{"formula": "Co3Zn2Ge2", "sg": "R-3m", "case": "(0001) surface, 12.9 Å film", "xc": "hybrid DFT (HSE06)", "remark": "doubtful: it includes the strain energy of another functional's geometry", "surface energy [J/m2]": 1.27}
{"formula": "YZn2Sn2 (001) surface", "sg": "Cmcm, no. 63", "case": "d_slab = 4.3 Å", "xc": "optPBE-vdW", "remark": "doubtful: it includes the strain energy of another functional's geometry", "surface energy [J/m2]": 0.82}
{"formula": "WRu2Zn", "sg": "P4/mmm", "case": "(110) surface, 4.3 Å film", "xc": "optB88-vdW", "remark": "doubtful: it includes the strain energy of another functional's geometry", "surface energy [J/m2]": 2.34}
{"formula": "plumbic oxide (001) surface", "sg": "Pnma, no. 62", "case": "d_slab = 11.3 Å", "xc": "DFT (LDA)", "remark": "doubtful: it includes the strain energy of another functional's geometry", "surface energy [J/m2]": 1.69}
{"formula": "IrPdCuGa (110) surface", "sg": "F-43m, no. 216", "case": "d_slab = 4.2 Å", "xc": "hybrid DFT (HSE06)", "remark": "doubtful: it includes the strain energy of another functional's geometry", "surface energy [J/m2]": 1.69}
{"formula": "Cs2AgRhF6 (110) surface", "sg": "Fm-3m, no. 225", "case": "d_slab = 9.3 Å", "xc": "DFT (PBEsol)", "surface energy [J/m2]": 0.38}
{"formula": "InGa2As2Sb (010) surface", "sg": "Cm, no. 8", "case": "d_slab = 10.5 Å", "xc": "optPBE-vdW", "remark": "doubtful: it includes the strain energy of another functional's geometry", "surface energy [J/m2]": 0.57}
{"formula": "Zr3O (11-20) surface", "sg": "P6322, no. 182", "case": "d_slab = 11.2 Å", "xc": "DFT (PBEsol)", "surface energy [J/m2]": 2.31}
{"formula": "BaMgS2", "sg": "Pnma", "case": "(001) surface, 20.7 Å film", "xc": "DFT (r2SCAN)", "surface energy [J/m2]": 0.63}
{"formula": "ordered PbSe0.8Te0.2 (001) surface", "sg": "Immm, no. 71", "case": "d_slab = 10.9 Å", "xc": "DFT (r2SCAN)", "surface energy [J/m2]": 0.47}
{"formula": "matlockite-type BaFI", "sg": "P4/nmm", "case": "(100) surface, 6.9 Å film", "xc": "BLYP", "remark": "doubtful: it includes the strain energy of another functional's geometry", "surface energy [J/m2]": 0.21}
{"formula": "MgY5Sc4", "sg": "P4/mmm", "case": "(110) surface, 9.7 Å film", "xc": "HSEsol", "remark": "doubtful: it includes the strain energy of another functional's geometry", "surface energy [J/m2]": 1.11}
{"formula": "Pd5Ag (110) surface", "sg": "P4/mmm, no. 123", "case": "d_slab = 11.7 Å", "xc": "PET-MAD-S 1.6 (machine-learned potential)", "surface energy [J/m2]": 1.59}
{"formula": "CsLiCu2Br4 (001) surface", "sg": "I222, no. 23", "case": "d_slab = 13.5 Å", "xc": "r2SCAN+D4+SOC", "remark": "doubtful: it includes the strain energy of another functional's geometry", "surface energy [J/m2]": 0.14}
{"formula": "KBiTe2 (11-20) surface", "sg": "R-3m, no. 166", "case": "d_slab = 6.8 Å", "xc": "DFT (r2SCAN)", "surface energy [J/m2]": 0.44}
{"formula": "UPtSn (10-10) surface", "sg": "P-62m, no. 189", "case": "d_slab = 12.6 Å", "xc": "PBEsol+D3(BJ)-ATM", "surface energy [J/m2]": 1.98}
{"formula": "ordered Hg0.25Zn0.75Te (010) surface", "sg": "Cm, no. 8", "case": "d_slab = 10.9 Å", "xc": "BEEF-vdW", "remark": "doubtful: it includes the strain energy of another functional's geometry", "surface energy [J/m2]": 0.23}
{"formula": "W2CoNi (010) surface", "sg": "C2/m, no. 12", "case": "d_slab = 8.3 Å", "xc": "hybrid DFT (HSE06)", "remark": "doubtful: it includes the strain energy of another functional's geometry", "surface energy [J/m2]": 2.62}
{"formula": "In2PAs", "sg": "P4/mmm", "case": "(110) surface, 8.3 Å film", "xc": "PET-OMAD-S (machine-learned potential)", "surface energy [J/m2]": 0.43}
{"formula": "W5Mo4 (110) surface", "sg": "I4/mmm, no. 139", "case": "d_slab = 13.3 Å", "xc": "DFT (r2SCAN)", "surface energy [J/m2]": 3.21}
{"formula": "CoPd5", "sg": "Cmmm", "case": "(100) surface, 3.8 Å film", "xc": "HSE03", "remark": "doubtful: it includes the strain energy of another functional's geometry", "surface energy [J/m2]": 1.52}
{"formula": "iridium (0001) surface", "sg": "P63/mmc, no. 194", "case": "d_slab = 4.4 Å", "xc": "PET-MAD-S 1.6 (machine-learned potential)", "surface energy [J/m2]": 2.45}
{"formula": "ordered Ba0.2Ca0.8Te (110) surface", "sg": "C2/m, no. 12", "case": "d_slab = 8.6 Å", "xc": "TM", "remark": "doubtful: it includes the strain energy of another functional's geometry", "surface energy [J/m2]": 0.76}
{"formula": "MgVGe (100) surface", "sg": "P4/nmm, no. 129", "case": "d_slab = 7.6 Å", "xc": "DFT (r2SCAN)", "remark": "doubtful: it includes the strain energy of another functional's geometry", "surface energy [J/m2]": 1.61}